According to HSE06 hybrid DFT, CaPb2Te3 (calcium lead telluride) in No. 164 has a bulk modulus of 41 GPa.
According to WC, YGeTeO6 in No. 149 (remark: doubtful: it includes the strain energy of another functional's geometry) has an energy of formation of -1.97 eV/atom.
According to DFT (PBEsol), GaAl5SbAs5 in No. 25 (shear strain of +1.5% between the [100] and [010] directions) has a hole mass (harmonic mean over directions) of 0.222 m_e, an energy relative to the unstrained cell of 0.442 meV/atom and a shear stress of 0.395 GPa.
According to AM05, YLi2Sn2 intermetallic in No. 129 (remark: doubtful) has a density of states within about 0.2 eV of the Fermi level of 0.369 states/eV per atom.
At the r2SCAN meta-GGA level, Ca2Sc2O5 (calcium scandium oxide) in No. 12 shows a mean electron mass of 0.87 m_e.
At the HLE17 level, HfMn2Zn3 intermetallic in No. 123 shows a density of states within about 0.4 eV of the Fermi level of 0.573 states/eV per atom and a largest spin moment on one atom of 3.903 μB.
According to mBEEF, CsGeBiBr6 in P312 has a volume of 41.7 Å³/atom.
According to DFT (PBEsol), Co7Pt in Fm-3m (+3% biaxial strain in the (001) plane, other dimensions held) has a density of states within about 0.2 eV of the Fermi level of 1.230 states/eV per atom, a spin polarisation near the Fermi level of -75.61 %, a largest spin moment on one atom of 1.828 μB and a mean in-plane stress, positive in tension of 13.69 GPa.
At the r2SCAN meta-GGA level, ordered BaZr0.75Ti0.25O3 in No. 123 (external pressure of 2 GPa) shows a lattice constant a of 4.150 Å, a lattice constant c of 16.51 Å, a density of 6.206 g/cm³, a mean distance to the nearest neighbour of 2.217 Å, a shortest distance from O to its first shell of neighbours of 1.926 Å and a longest distance from O to its first shell of neighbours of 2.126 Å.
At the HLE17 level, Al6Se5S in No. 156 shows a mean electron mass of 0.58 m_e.
When UGe2 (Cmmm) is measured, the formation enthalpy is -20.9 kcal/mol (298 K). According to r2SCAN meta-GGA, UGe2 in Cmmm (remark: doubtful: it includes the strain energy of another functional's geometry) has an energy of formation of -0.34 eV/atom.
According to DFT (PBEsol), Ni2CuSn4 intermetallic in No. 166 ((0001) in-plane biaxial strain of +1%) has a density of states within about 0.2 eV of the Fermi level of 0.359 states/eV per atom, an energy relative to the unstrained cell of 1.880 meV/atom and a mean in-plane stress, positive in tension of 1.719 GPa.
According to PBEsol+SOC, GdZrSb (gadolinium zirconium antimonide) in No. 139 has a net moment of 2.48 μB/atom.
According to r2SCAN meta-GGA, Zr2FeRh in Cmmm has a volume of 17.1 Å³/atom.
At the WC level, HfZr2NbS8 (hafnium zirconium niobium sulfide) in No. 21 shows a density of states within about 0.4 eV of the Fermi level of 0.368 states/eV per atom.
According to PET-OMAD-S (machine-learned potential), Nb3HfO8 (niobium hafnium oxide) in No. 47 (under uniaxial strain of -2% in the [100] direction) has a volume of 11.8 Å³/atom.
At the BEEF-vdW level, Mg2ScPd3 intermetallic in No. 123 shows a volume of 17.2 Å³/atom.
According to r2SCAN+D3(BJ), Li4H16Sb3PC4O12 in No. 1 has an energy of formation of -1.02 eV/atom.
At the BEEF-vdW level, TaS2 (tantalum sulfide) in No. 166 (under uniaxial strain of -3% in the [11-20] direction) shows a density of states within about 0.2 eV of the Fermi level of 0.505 states/eV per atom, a mean Fermi velocity of 5.155 10⁵ m/s, an energy relative to the unstrained cell of 8.923 meV/atom and a uniaxial stress, positive in tension of -4.547 GPa.
At the HSE06 hybrid DFT level, AgAuNiSn intermetallic in No. 156 shows a calculated band gap of 0.00 eV.
According to DD-r2SCANH, BeMg2Te3 (beryllium magnesium telluride) in No. 36 has an onset of strong absorption (10 per μm) of 4.591 eV, a reflectance at 589 nm of 16.90 %, a refractive index at 589 nm of 2.396, an extinction coefficient at 589 nm of 0.000 and an extinction coefficient at 193 nm of 2.477.
At the HSE12 level, C4H16B5NO11 in No. 1 ((001) in-plane biaxial strain of +1.5%) shows a mean electron mass of 0.73 m_e.
At the HSE06 hybrid DFT level, V4C2InSn in No. 187 (remark: doubtful: the result may have an error that comes from the set-up or the analysis) shows an elastic constant C11 of -41.04 GPa, an elastic constant C12 of -227.0 GPa, an elastic constant C13 of 167.9 GPa and an elastic constant C33 of 258.6 GPa.
At the HSE06 hybrid DFT level, CsTaI6 (cesium tantalum iodide) in No. 12 shows a volume of 51.6 Å³/atom.
According to DFT (PBEsol), infinite-layer YNiO2 (remark: doubtful) has a largest spin moment on one atom of 0.138 μB.
At the HSE06 hybrid DFT level, NbB4 (niobium boride) in No. 71 shows an energy of formation of -0.10 eV/atom.
According to EAM (force field), FeCo2NiPd intermetallic in No. 1 has an energy relative to the P-1 order with 80% unlike pairs of 0.969 meV/atom.
According to HSE06 hybrid DFT, Th3P4-type La3Te4 (under uniaxial strain of -2% in the [110] direction) has a density of states within about 0.4 eV of the Fermi level of 0.616 states/eV per atom.
At the HSE06 hybrid DFT level, rutile NbO2 shows a density of states within about 0.2 eV of the Fermi level of 0.279 states/eV per atom.
According to rev-vdW-DF2, Sn5S6Te4 in P3m1 (-1.6% biaxial strain in the (0001) plane) has a density of states within about 0.4 eV of the Fermi level of 0.438 states/eV per atom and a mean in-plane stress, positive in tension of -1.417 GPa.
According to MACE-MPA-0 (machine-learned potential), Pb6SnSSe6 in No. 160 has a volume of 29.4 Å³/atom.
According to MACE-MPA-0 (machine-learned potential), ordered CuIn0.5Ga0.5O2 in No. 187 has a bulk modulus of 129 GPa.